Calculated properties

Au4La3Ge4 (Immm, No. 71), (100) surface plane, Au4La3Ge4 termination above Au4La3Ge4 / r2SCAN meta-GGA / specific surface energy: 1.22 J m⁻²
BaYCuTe3 (Cmcm), (130) surface, ending in Cu over Ba / r²SCAN+rVV10 / specific surface energy: 0.49 J m⁻²
L10 PtNi (P4/mmm, No. 123), (001) surface plane, a half-occupied layer of Ni termination above Pt / r2SCAN meta-GGA / specific surface energy: 2.37 J m⁻²
PbAgHo (P63mc, No. 186), (10-10) surface plane, a half-occupied layer of Ho termination above AgPb / r2SCAN meta-GGA / specific surface energy: 1.25 J m⁻²
PtBa2 (R-3m, No. 166), (0001) surface plane, Ba termination above Pt / r²SCAN+rVV10 / specific surface energy: 0.27 J m⁻²
CsMgCl3·6H2O (C2/c, No. 15), (001) surface plane, a half-occupied layer of CsCl2 termination above H / r2SCAN meta-GGA / specific surface energy: 0.23 J m⁻²
Sc2Mg2AgAu2Zn (P-4m2), (001) surface, ending in half a plane of AgAu over ScMg / r2SCAN meta-GGA / specific surface energy: 1.41 J m⁻²
Pd2Nb (Immm, No. 71), (011) surface plane, Pd termination above Nb / r2SCAN meta-GGA / specific surface energy: 2.34 J m⁻²
AlN (P42/mnm, No. 136), (001) surface plane, AlN termination above AlN / r2SCAN meta-GGA / specific surface energy: 2.86 J m⁻²
IrCo2O6 (P42/mnm, No. 136), (110) surface plane, O (out of 3 O) termination above 2 O (out of 3 O) and Co4Ir2O6 / r²SCAN+U / specific surface energy: 1.54 J m⁻²
Ru3TaSc2 (Cmmm, No. 65), (010) surface plane, Sc termination above Ru / r2SCAN meta-GGA / specific surface energy: 2.09 J m⁻²
TiAsTe (Immm), (011) surface, ending in Te over As / r2SCAN meta-GGA / specific surface energy: 0.35 J m⁻²
PbF4 (I4/mmm, No. 139), (001) surface plane, F termination above PbF2 / r²SCAN+rVV10 / specific surface energy: 0.24 J m⁻²
ordered Hf0.5Zr0.5O2 (I41md, No. 109), (100) surface plane, O termination above HfZrO2 / r2SCAN meta-GGA / specific surface energy: 1.19 J m⁻²
CaMg(AsO4)F (C2/c), (100) surface, ending in O over O and CaMgAsF / r2SCAN meta-GGA / specific surface energy: 0.61 J m⁻²
AgSc(SO4)2 (C2/m), (10-1) surface, ending in 2 O over 2 O and S / r2SCAN meta-GGA / specific surface energy: 0.34 J m⁻²
tetragonal Sn3Ru2, (001) surface plane, a half-occupied layer of Ru termination above 2 Sn / r2SCAN meta-GGA / specific surface energy: 1.60 J m⁻²
Bi2AgF12 (P-1, No. 2), (001) surface plane, F termination above F and BiF / r²SCAN+rVV10 / specific surface energy: 0.16 J m⁻²
Sc4C3 (I-43d), (100) surface, ending in half a plane of C over 2 Sc / r2SCAN meta-GGA / specific surface energy: 1.90 J m⁻²
FeB-type LaSi (Pnma, No. 62), (210) surface plane, Si termination above La / r2SCAN meta-GGA / specific surface energy: 0.89 J m⁻²
RuMg2Er2 (I4/mmm, No. 139), (001) surface plane, Mg termination above Er / r2SCAN meta-GGA / specific surface energy: 0.81 J m⁻²
2H-NiBaO3, (11-20) surface plane, O termination above BaNiO / r²SCAN+U / specific surface energy: 1.04 J m⁻²
PtBaF6 (R-3m, No. 166), (11-20) surface plane, 2 F termination above BaPtF2 / r2SCAN meta-GGA / specific surface energy: 0.28 J m⁻²
half-Heusler PdYSb, (110) surface plane, PdYSb termination above PdYSb / r2SCAN meta-GGA / specific surface energy: 1.25 J m⁻²